At the DFT (r2SCAN) level, Na2HPO4·H2O (P-1) shows an E_form of -1.87 eV per atom.